[HISS] monoclinic gallium oxide, Ga-site Ir (Ir(Ga)), on the Ga site with 6 O neighbours at a mean 2.00 Å, net spin 1 μB at charge +1 and 0 μB at charge 0 (remark: such barriers missed their lab check, and real ones can be far lower): height of the crossing point above the initial-state minimum in the configuration coordinate diagram, electron capture at q = +1 = 0.85 eV, Marcus barrier height for electron trapping at the defect with charge +1 = 0.85 eV
[ωB97M-V//ωB97X-D3(BJ)] the gas-phase dissociative electron attachment e⁻ + CrO2(OH)(OiPr) → CrO2(OiPr)⁻ + OH (remark: not checked against measurements; the double hybrid and the other functionals disagree): thermochemical threshold Eth(0 K) = 0.52 eV
[HSE06 on r2SCAN geometries] a-InGaO (In:Ga = 2:1), O atom (bonded to 2 In and 2 Ga; 2.58 Å from the defect) at an O vacancy holding one H (charge -1; as H on metal; the missing O was bonded to 4 In; nearest metals In at 2.1 Å, In at 2.2 Å, In at 2.3 Å, In at 2.4 Å and Ga at 2.7 Å) (remark: such values missed their lab check; a learned potential made the glass; it may ionize in a larger cell; metals trap two of the electrons, and in HSE06 such forms are almost never as stable as charge +1): nuclear quadrupole coupling constant C_Q of ¹⁷O = 3.56 MHz
[RPBE on rescaled r2SCAN geometries] Mo (molybdenum) in Im-3m, No. 229, substitutional-interstitial Ni-C pair (Ni on the Mo site), 108-site supercell (remark: not checked against measurements; the interaction reaches far, so further shells and periodic images may matter): binding energy (most stable structure identified, positive for attraction and negative for repulsion) = 0.972 eV
[PBEsol on r2SCAN+rVV10 geometries] a free-standing (111) film of 6 cation layers cut from polar orthorhombic (Pca21) ZrO2, polar axis c, with 1 × (OH⁻ added on the positive face and H⁺ added on the negative face), doped with 2 La for Zr and 1 O vacancy per 46 Å² cell, dopants in the middle layers (remark: not checked against measurements; the doped film is only metastable; sensitive to the arrangement of H; its sign can depend on which middle layer the dopants took): ΔE_vac(doped) − ΔE_vac(undoped) with ΔE_vac taken as positive minus negative polar face = 0.28 eV
[ωB97M-V//ωB97X-D3(BJ)] gas-phase ligand exchange Pt(acac)2 + Al(CH3)2Cl → Pt(acac)Cl + Al(acac)(CH3)2, acac: acetylacetonate (remark: not checked against measurements): relative enthalpy ΔH of the singlet TS in step 1 of 2 at 298 K (separated reactants as zero) = -18.9 kJ mol⁻¹
[optB88-vdW//rev-vdW-DF2] reaction Ni(EtCp)2* + H* → Ni(EtCp)* + EtCpH* on Al-terminated Ni2Al3(10-11), EtCpH: 1-ethylcyclopentadiene (remark: this method puts whole depositions too far uphill): reaction energy at infinite separation of the adsorbed species = -2.92 eV
[r2SCAN molecular dynamics] ML MoS2:F (F in place of S, 1.4 per nm²), recoil ejection of MoF from the surface, kick along the outward normal to the group MoF as a whole with ligands that it shared with its neighbours, which has 5 Mo-S and 2 F-Mo bonds to the surface and whose Mo lies 1.58 Å below the highest atom, 1.40 nm² cell at 0 K, one trajectory after a recoil of 15.72 eV: pull-back force on MoF at 109.09 fs = 1.86 eV/Å, pull-back force on MoF at 132.84 fs = 1.69 eV/Å, pull-back force on MoF at 158.99 fs = 1.64 eV/Å, pull-back force on MoF at 191.4 fs = 1.00 eV/Å, pull-back force on MoF at 230.63 fs = 0.68 eV/Å, pull-back force on MoF at 282.94 fs = 0.22 eV/Å
[r2SCAN ΔSCF on r2SCAN+rVV10 geometries] α-cristobalite SiO2(101) with 4.9 single silanols per nm², C atom (in C5H14OSbSeSi; bonded to 3 H and Si; one of 3 alike) of the adsorbed product of the step O-Sb(OEt)2* + Se(SiMe3)2 → O-Sb(OEt)(Se(SiMe3))* + SiMe3(OEt) (earlier: Sb(OEt)3 binds at O-H and loses OEt as EtOH), coverage 0.61 per nm² (remark: its lab check passed, but had no case like this; the product may have lower forms; less sure, as electrons probably drifted into a level that the hole pulls down): C 1s BE (vs. E_vac of the adsorbate-free surface, one-point calibration to experiment) = 289.79 eV
[RPBE on rescaled r2SCAN geometries] Re in P63/mmc, free-standing 1.05 nm thick (10-11) film, 10 atomic layers, both faces Re-terminated and cut 0.35 Å above the next layer (remark: this method missed its lab check on elements' work functions): work function Φ = 4.79 eV
[harmonic transition-state theory on r2SCAN+rVV10//rev-vdW-DF2] NH3* → NH2* + H* step on an Ru(0001) slab with 1.9 Me-amd per nm² already adsorbed, 1.59 nm² cell, Me-amd: N,N'-dimethylacetamidinate (remark: the same calculation in rev-vdW-DF2 missed its lab check on clean surfaces' barriers; any barrier to entering the layer is left out): log10 of the reactive sticking probability at 300 °C, assuming no blocking by the layer = -4.9
[r²SCAN] Sn atom inserted into amorphous In2O3, charge +4, mean over cells (remark: a learned potential made the glass): Bader charge of Sn at the transition state of migration = 2.43 e, total magnetic moment at the transition state of migration = 0.0 μB, distance from Sn to its nearest atom at the transition state of migration = 1.96 Å, strain energy of the amorphous host at the migration saddle point = 8.48 eV
[RPBE on r2SCAN+rVV10 geometries] ferroelectric Pca2_1 Hf0.5Zr0.5O2(001) film sandwiched between W(110) electrodes under short-circuit conditions, 8 cation planes thick, ordered alloy, at -1% biaxial strain, bcc W strained to fit the film, abrupt single-domain model, polarization counted from cubic fluorite (remark: not checked against measurements): internal electric field along the film normal (positive along the polarization) = 2.1 MV/cm
[DFT-LDA] rock-salt MgO with 2 Zr and 4 Li on Mg sites in a 16-formula-unit supercell, lowest arrangement found, stress-free, space group C2/m, pseudocubic axes a ≤ b ≤ c, single domain at 0 K and fixed strain (remark: the same calculation in r2SCAN+rVV10 missed its lab check; r2SCAN+rVV10 misses the rise in permittivity seen in real (Be,Mg)O films): minimum eigenvalue of the total (electronic + ionic) dielectric tensor = 12.9, median eigenvalue of the static permittivity tensor εs = 13.0, static relative permittivity εr (maximum principal value) = 14.0
[PW6B95-D3(BJ)//ωB97X-D3(BJ)] bimolecular gas-phase abstraction step OH + SiCl(CH3)3 → H2O + SiCl(CH2)(CH3)2: ΔH of reaction at 298 K = -62.8 kJ mol⁻¹
[ωB97X-D3(BJ)] product complex for the gas-phase ligand-exchange reaction GaH(CH3)2 + AlH3 → GaH2(CH3) + AlH2(CH3), singlet: aluminum–carbon distance for the bond that the reaction forms = 1.95 Å, Mayer bond order of the new Al–C bond made by the reaction = 1.10
[ωB97X-D3(BJ)] gas-phase protolysis Pt(CH3)2(cod) + PH3 → Pt(CH3)(PH2)(cod) + CH4, cod: 1,5-cyclooctadiene: relative entropy ΔS of the singlet TS in step 2 of 2 at 298 K and 1 bar (separated reactants as zero) = -161.6 J/(mol K), zero-point energy contribution to the transition-state enthalpy relative to the separated reactants (singlet pathway, step 2 of 2) = 8.7 kJ mol⁻¹
[r²SCAN] an O vacancy with added 2 H near the interface of orthorhombic Hf0.5Zr0.5O2(100) on amorphous SiO2, 5.7 Å into the amorphous SiO2 from interface 1 (remark: one site in one model; one charge is only metastable; the passivant doesn't stay bonded at the defect; includes a wider rearrangement of the stack; the same calculation in HSE06 missed its lab check): Et − EV (+4/+2, o-Hf0.5Zr0.5O2) = -0.11 eV, Et − EV (+3/+2, o-Hf0.5Zr0.5O2) = -1.14 eV
[r²SCAN] a-GaZnO (Ga:Zn = 1:1), Zn atom (neighbours O at 2.07, 2.10, 2.10 and 2.27 Å; H at 1.66 Å; nearest metal Ga at 3.04 Å; 1.66 Å from the defect) at interstitial H (charge -1; as H on metal; nearest metals Zn at 1.7 Å, Zn at 1.7 Å, Ga at 3.1 Å, Ga at 3.2 Å and Ga at 3.4 Å) (remark: not checked against measurements; a learned potential made the glass; usually not the lowest form at this charge; without the cell's charged background, about 0.2 eV higher per unit of positive charge; with the core hole its sign may differ): Zn 1s XPS binding energy shift (initial-state approximation) referenced to the mean of all Zn sites in the defect-free film = -0.14 eV, initial-state zinc 1s core-electron binding energy minus that of the same atom without the defect = -0.40 eV
[LAK on r2SCAN geometries] amorphous In-Zn oxide (In:Zn = 5:1), O atom (neighbours In at 2.11 Å (which has 5 O), In at 2.25 Å (6 O), In at 2.30 Å (5 O), In at 2.34 Å (6 O); 2.25 Å from the defect) at an O vacancy (charge +2; the missing O was bonded to 4 In; nearest metals In at 2.3 Å, In at 2.7 Å, In at 2.7 Å, In at 2.8 Å and In at 3.4 Å) (remark: such values missed their lab check; a learned potential made the glass; the sign means little, as η is near 1): nuclear quadrupole coupling constant C_Q of ¹⁷O = 2.36 MHz, asymmetry parameter of the nuclear quadrupole interaction = 0.91
[DD-PBE0 on HSE06 geometries] monoclinic ZrO2 in P21/c, F on O's site next to Nb on Zr's site, charge +1, spin 1/2, on the O site with 3 Zr at a mean 2.09 Å, about C1 symmetry, nucleus: O with 1 Nb at 2.14 Å and 3 Zr at 2.16 to 2.28 Å, 2.14 Å from the atom with the most spin: ¹⁷O A_iso = -0.01 MHz, axial component of the ¹⁷O hyperfine tensor, (A∥ − A_iso)/2 = -4.39 MHz, ¹⁷O NQCC = -0.97 MHz, N↑ − N↓ in the atom's Voronoi cell = 0.032 electrons
[r²SCAN] amorphous In-Ga oxide (In:Ga = 3:1), O atom (bonded to 4 In at 2.12 to 2.29 Å), defect-free, quenched sample 8 (remark: such values missed their lab check; a learned potential made the glass): nuclear quadrupole coupling constant C_Q of ¹⁷O = 2.46 MHz, asymmetry parameter of the nuclear quadrupole interaction = 0.43
[HSE06 ΔSCF on r2SCAN geometries] B4 zinc oxide, Zn-site Ag next to Zn-site In (Ag(Zn)–In(Zn)), charge 0, atom: O with 2 Zn at 1.94 Å, 1 In at 2.03 Å and 1 Ag at 2.37 Å, 2.0 Å from the defect (remark: such values missed their lab check): EB(O 1s) − EB(O 1s, perfect crystal) = -0.17 eV
[HSE06 on r2SCAN geometries] amorphous In-Ga-Zn oxide (In:Ga:Zn = 1:3:6), Zn atom (bonded to 4 O; to 5 O without the defect; 3.91 Å from the defect) at two interstitial H from a split H2 (charge 0; as one H on metal and a hydroxyl; the metals nearest to either H are Zn at 1.7 Å, Zn at 1.8 Å, Ga at 2.3 Å, Zn at 2.5 Å and In at 2.7 Å) (remark: such values missed their lab check; a learned potential made the glass): ⁶⁷Zn C_Q = 47.6 MHz